Formula & Space group & Functional & Energy of formation [eV per atom] \\
\hline
Sr2P2Se6 & P21/c & r2SCAN+rVV10 & -1.14 \\
Th4CuAl7 & R-3m & r2SCAN meta-GGA & -0.41 \\